First-principles data

DFT-HSE06 gives (O2)_i in a-GaZnO (Ga:Zn = 1:2) (remark: a learned potential made the glass; not checked against measurements, and a related check on crystals missed) a σ(U) over sites next to voids of 0.27 eV.
DD-PBE0 predicts that an interstitial O2 molecule in 2:1:2 amorphous In-Ga-Zn oxide (ratio In:Ga:Zn) (remark: a learned potential made the glass; not checked against measurements, and a related check on crystals missed) has a σ(U) over sites next to voids of 0.42 eV.
DFT-HSE06 predicts that (O2)_i in a-GaZnO (Ga:Zn = 2:1) (remark: a learned potential made the glass; not checked against measurements, and a related check on crystals missed) has a σ(U) over sites next to voids of 0.46 eV.